Calculated properties

According to rev-vdW-DF2, the elementary step Al(C<sub>2</sub>H<sub>5</sub>)(CH<sub>3</sub>)* + * → Al(C<sub>2</sub>H<sub>5</sub>)* + CH<sub>3</sub>* on Al-terminated Al<sub>3</sub>Ti(110) (remark: this method missed its lab check; no saddle, as the path falls straight to the products; the top lies below the separated reactants or products) has a barrier along the proposed path, relative to the adsorbed reactant of 0.04 eV. At the RPBE//rev-vdW-DF2 level, loss of one H from SiH<sub>3</sub>OC(CH<sub>3</sub>)(CHC(CH<sub>3</sub>)(O))* to form SiH<sub>2</sub>OC(CH<sub>3</sub>)(CHC(CH<sub>3</sub>)(O))* and H* on iridium (111) (remark: a lower, chelated state may have been missed; the barrier may be far too high, as the path may not begin at the reactant's lowest pose; it probably has a faster way to split; no saddle was found on the path; further bonds break past the saddle; the reactant is unbound in this method, so this means little; the top lies below the separated reactants or products) shows a barrier along the proposed path, relative to the adsorbed reactant of -0.24 eV. At the rev-vdW-DF2 level, the reaction O2* → 2 O* on Ru(0001) precovered with 2.0 tmm per nm² (1.02 nm² cell, tmm: trimethylenemethane) (remark: this method missed its lab check on clean surfaces' barriers; an adsorbed state may be short-lived; it may split as it lands; no saddle, as the path falls straight to the products; the top lies below the separated reactants or products) shows a barrier along the proposed path, relative to the adsorbed reactant of -0.06 eV. According to r2SCAN+rVV10//rev-vdW-DF2, the reaction Ir(CH3C(CH2)CH3)(CO)3* → Ir(CO)3* + CH3C(CH2)CH3* on Al/Ir-terminated IrAl(110) (remark: the same calculation in rev-vdW-DF2 missed its lab check; no saddle, and the path may rise further) has a barrier along the proposed path, relative to the adsorbed reactant of 0.18 eV. At the RPBE//rev-vdW-DF2 level, the reaction Rh(cyclo[C(CH2)CHCHCHCH])(chd)* → Rh(chd)* + cyclo[C(CH2)CHCHCHCH]* on Rh(111) (chd: 1,3-cyclohexadiene) (remark: no saddle, as the path falls straight to the products) shows a barrier along the proposed path, relative to the adsorbed reactant of 0.18 eV. According to optB88-vdW//rev-vdW-DF2, the reaction Al(CH3)Cl2* → AlCl2* + CH3* on Ni(111) (remark: the same calculation in rev-vdW-DF2 missed its lab check; a bond is so stretched that an adsorbate may be little more than its pieces; no saddle, as the path falls straight to the products) has a barrier along the proposed path, relative to the adsorbed reactant of 0.27 eV. At the rev-vdW-DF2 level, the reaction SiClI2* → SiClI* + I* on Si-terminated TiSi(210) (axes b < c < a) (remark: this method missed its lab check; no saddle, as the path falls straight to the products; the top lies below the separated reactants or products) shows a barrier along the proposed path, relative to the adsorbed reactant of -0.09 eV. According to r2SCAN+rVV10//rev-vdW-DF2, the elementary step SiH<sub>3</sub>SiH<sub>2</sub>* + * → SiH<sub>3</sub>* + SiH<sub>2</sub>* on Si-terminated CoSi<sub>2</sub>(111) (remark: the same calculation in rev-vdW-DF2 missed its lab check; a bond is so stretched that an adsorbate may be little more than its pieces; no saddle was found on the path) has a barrier along the proposed path, relative to the adsorbed reactant of 0.05 eV. At the RPBE//rev-vdW-DF2 level, the reaction Mo(CH3NCH2)(N(CH3)2)3* → Mo(N(CH3)2)3* + CH3NCH2* on Si-terminated hexagonal MoSi2(10-11) (remark: no saddle, as the path falls straight to the products; the top lies below the separated reactants or products) shows a barrier along the proposed path, relative to the adsorbed reactant of -0.06 eV. At the r2SCAN+rVV10//rev-vdW-DF2 level, the reaction TiHCpCl2* → TiCpCl2* + H* on Al-terminated γ-TiAl(110) (remark: the same calculation in rev-vdW-DF2 missed its lab check; the energy of spin polarization is rev-vdW-DF2's; no saddle was found on the path; the slab's lower magnetic state isn't used) shows a barrier along the proposed path, relative to the adsorbed reactant of 0.01 eV. At the RPBE//rev-vdW-DF2 level, SiBr<sub>2</sub>I<sub>2</sub>* → SiBrI<sub>2</sub>* + Br* on the Si-terminated Mo<sub>3</sub>Si(110) surface (remark: no saddle, and the path may rise further) shows a barrier along the proposed path, relative to the adsorbed reactant of 0.20 eV and an apparent activation energy along the proposed path, relative to the reactant in the gas phase of -0.56 eV. At the optB88-vdW//rev-vdW-DF2 level, the reaction MoO2(acac)2* → MoO2(acac)* + acac* on Mo(111) (acac: acetylacetonate) (remark: the same calculation in rev-vdW-DF2 missed its lab check; no saddle, as the path falls straight to the products) shows a barrier along the proposed path, relative to the adsorbed reactant of 0.05 eV and an apparent activation energy along the proposed path, relative to the reactant in the gas phase of -6.70 eV.